DFT results

At the DFT (r2SCAN) level, Ba8PdAu4 (R-3m, No. 166) shows an interband ε2 (3 eV) of 2.3 and an interband ε2 (5 eV) of 3.0.

At the DFT (r2SCAN) level, Li2NbO3 (C2/m, No. 12) shows a hole mass (along b) of 1.7 m_e, a hole mass (at 11° from the normal to the bc plane) of 1.7 m_e and a hole mass (at 11° from c) of 10 m_e.

At the DFT (r2SCAN) level, Ca10(PO4)6Se (P-3, No. 147) shows an elastic constant (C15) of -1.7 GPa.

According to r2SCAN+U, RbVF4·2H2O (C2/c, No. 15) has a mean Bader charge (Rb) of 0.92 e, a mean Bader charge (V) of 2.10 e, a mean Bader charge (O) of -1.29 e, a mean Bader charge (H) of 0.66 e and a mean Bader charge (F) of -0.77 e.

According to r2SCAN+U, Rb3Mn2PaO8 (C2, No. 5) has a site moments (Mn) of 2.32 μB and a site moments (Pa) of 0.07 μB.

According to DFT (r2SCAN), Ba5I2O12 (Pnma, No. 62) has a volume of 16.4 Å³/atom.

At the DFT (r2SCAN) level, Sc8N5 (R-3m, No. 166) shows a states at the Fermi level per eV per atom of its element (Sc 3d) of 0.72 and a states at the Fermi level per eV per atom of its element (N 2p) of 0.029.

At the DFT (r2SCAN) level, V4WPt5 (P4/mmm) shows a states at the Fermi level of 0.76 per eV per atom.

According to DFT (r2SCAN), gadolinium oxyorthosilicate (P2_1/c, No. 14) has a distance to the next valence band of its spin of 0.00 eV.

At the DFT (r2SCAN) level, gadolinium oxyhydroxide (P2_1/m, No. 11) shows a formation energy of -2.78 eV/atom.

According to r2SCAN+U+rVV10, Li3Tl3VCl8 (R-3m, No. 166) has a hole mass (in the ab plane) of 13 m_e and a hole mass (along c) of 6.0 m_e.

At the DFT (r2SCAN) level, AgBiGe2S6 (C2/c, No. 15) shows a bulk modulus of 46 GPa.